First-principles data

- MgV2O10P2 [P21/c]: r²SCAN+U rms vibrational amplitude of Mg in the a direction at 298 K 0.081 Å, RMS atomic displacement (Mg, b axis, 298 K) 0.073 Å, rms displacement of Mg along c at 298 K 0.084 Å, rms vibrational amplitude of V in the a direction at 298 K 0.061 Å, RMS atomic displacement (V, b axis, 298 K) 0.063 Å, rms displacement of V along c at 298 K 0.067 Å
- samarium oxysulfide [P-3m1]: r2SCAN rms displacement of Sm along c at 298 K 0.064 Å, u_rms of Sm perpendicular to c at 298 K 0.064 Å, rms displacement of O along c at 298 K 0.075 Å, u_rms of O perpendicular to c at 298 K 0.076 Å, rms displacement of S along c at 298 K 0.071 Å, u_rms of S perpendicular to c at 298 K 0.078 Å
- triclinic copper tungstate: r2SCAN rms vibrational amplitude of Cu in the a direction at 298 K 0.086 Å, RMS atomic displacement (Cu, b axis, 298 K) 0.080 Å, rms displacement of Cu along c at 298 K 0.098 Å, rms vibrational amplitude of W in the a direction at 298 K 0.066 Å, RMS atomic displacement (W, b axis, 298 K) 0.064 Å, rms displacement of W along c at 298 K 0.069 Å
- HfY2O5 [Pnma]: r2SCAN rms vibrational amplitude of O in the a direction at 298 K 0.081 Å, RMS atomic displacement (O, b axis, 298 K) 0.076 Å, rms displacement of O along c at 298 K 0.084 Å
- ZrHf2N [Cmmm]: r2SCAN rms vibrational amplitude of Hf in the a direction at 298 K 0.060 Å, RMS atomic displacement (Hf, b axis, 298 K) 0.060 Å, rms displacement of Hf along c at 298 K 0.059 Å, rms vibrational amplitude of Zr in the a direction at 298 K 0.062 Å, RMS atomic displacement (Zr, b axis, 298 K) 0.077 Å, rms displacement of Zr along c at 298 K 0.062 Å
- V2SrF6 [P-31m]: r²SCAN+U rms displacement of Sr along c at 298 K 0.085 Å, u_rms of Sr perpendicular to c at 298 K 0.103 Å, rms displacement of V along c at 298 K 0.103 Å, u_rms of V perpendicular to c at 298 K 0.093 Å, rms displacement of F along c at 298 K 0.139 Å, u_rms of F perpendicular to c at 298 K 0.127 Å
- ZrY2S5 [Pnma]: r2SCAN rms vibrational amplitude of Y in the a direction at 298 K 0.085 Å, RMS atomic displacement (Y, b axis, 298 K) 0.078 Å, rms displacement of Y along c at 298 K 0.082 Å, rms vibrational amplitude of Zr in the a direction at 298 K 0.077 Å, RMS atomic displacement (Zr, b axis, 298 K) 0.072 Å, rms displacement of Zr along c at 298 K 0.071 Å
- CaTiO3 [P21/c]: r2SCAN rms vibrational amplitude of O in the a direction at 298 K 0.083 Å, RMS atomic displacement (O, b axis, 298 K) 0.088 Å, rms displacement of O along c at 298 K 0.096 Å
- Ca3SbP [Pnma]: r²SCAN+rVV10 rms vibrational amplitude of P in the a direction at 298 K 0.094 Å, RMS atomic displacement (P, b axis, 298 K) 0.100 Å, rms displacement of P along c at 298 K 0.100 Å
- CuSmS2 [P21/c]: r2SCAN rms vibrational amplitude of Sm in the a direction at 298 K 0.085 Å, RMS atomic displacement (Sm, b axis, 298 K) 0.076 Å, rms displacement of Sm along c at 298 K 0.083 Å, rms vibrational amplitude of Cu in the a direction at 298 K 0.108 Å, RMS atomic displacement (Cu, b axis, 298 K) 0.120 Å, rms displacement of Cu along c at 298 K 0.128 Å
- KFe(HPO3)2 [P63mc]: r²SCAN+U rms displacement of P along c at 298 K 0.094 Å, u_rms of P perpendicular to c at 298 K 0.078 Å, rms displacement of O along c at 298 K 0.145 Å, u_rms of O perpendicular to c at 298 K 0.123 Å
- alpha-Ga4GeO8: r2SCAN rms vibrational amplitude of Ga in the a direction at 298 K 0.064 Å, RMS atomic displacement (Ga, b axis, 298 K) 0.056 Å, rms displacement of Ga along c at 298 K 0.063 Å, rms vibrational amplitude of Ge in the a direction at 298 K 0.068 Å, RMS atomic displacement (Ge, b axis, 298 K) 0.054 Å, rms displacement of Ge along c at 298 K 0.059 Å
- Ga2Mo2C [P63/mmc]: r2SCAN rms displacement of Mo along c at 298 K 0.055 Å, u_rms of Mo perpendicular to c at 298 K 0.053 Å, rms displacement of Ga along c at 298 K 0.060 Å, u_rms of Ga perpendicular to c at 298 K 0.105 Å, rms displacement of C along c at 298 K 0.068 Å, u_rms of C perpendicular to c at 298 K 0.063 Å
- NiMg5O6 [C2/m]: r²SCAN+U rms vibrational amplitude of Mg in the a direction at 298 K 0.063 Å, RMS atomic displacement (Mg, b axis, 298 K) 0.063 Å, rms displacement of Mg along c at 298 K 0.063 Å, rms vibrational amplitude of Ni in the a direction at 298 K 0.058 Å, RMS atomic displacement (Ni, b axis, 298 K) 0.058 Å, rms displacement of Ni along c at 298 K 0.058 Å
- PrZr2F11 [Ibam]: r2SCAN rms vibrational amplitude of F in the a direction at 298 K 0.118 Å, RMS atomic displacement (F, b axis, 298 K) 0.131 Å, rms displacement of F along c at 298 K 0.157 Å
- ZnNd2BaS5 [I4/mcm]: r2SCAN rms displacement of Ba along c at 298 K 0.112 Å, u_rms of Ba perpendicular to c at 298 K 0.108 Å, rms displacement of Nd along c at 298 K 0.090 Å, u_rms of Nd perpendicular to c at 298 K 0.083 Å, rms displacement of Zn along c at 298 K 0.077 Å, u_rms of Zn perpendicular to c at 298 K 0.103 Å